Q: What does r2SCAN+rVV10 give for wurtzite Al0.75Sc0.25N with Zn on 6.25% of the cation sites and compensating vacancies on 2.08% of the N sites (fully relaxed, one Al33Sc12Zn3N47 SQS, uniform switching through the layered hexagonal (P6_3/mmc) structure) (remark: not checked against measurements)?
A: The switching barrier is 121.3 meV per formula unit and the energy of the reversed state relative to the start, with the dopants left in place is 22.4 meV per formula unit.

Q: What does PBEsol give for wurtzite Al0.83Sc0.17N with 16.7% La on the cation sublattice (zero stress, single Al32Sc8La8N48 SQS, lowest-energy unconstrained switching path found, 48 f.u. reversed) (remark: not checked against measurements; the path passes a structure below both polar states)?
A: The switching barrier is 17.5 meV per formula unit.